DFT results

When trigonal BAlAsSb (space group P3m1) is calculated with PET-OMat-S (machine-learned potential), the lowest optical phonon at the zone centre (negative if imaginary) is 73.58 cm⁻¹.